Computed values

When AlCo (space group No. 221) (in shear on (001) along [100], other stresses relaxed) is calculated with RPBE (remark: not checked against measurements), the γ_eng at τ_peak is 28 %.
When TeZn (space group No. 216) (in shear on (111) along [11-2], other stresses relaxed) is calculated with DFT (PBEsol) (remark: not checked against measurements; another distortion may set in much earlier), the γ_eng at τ_peak is 42 %.
We ran DFT (r2SCAN) on Pd2Si (space group P-62m) (Fe2P-type structure, in shear on (0001) along [-12-10], other stresses relaxed) (remark: not checked against measurements) and found that its γ_eng at τ_peak is 15.4 %.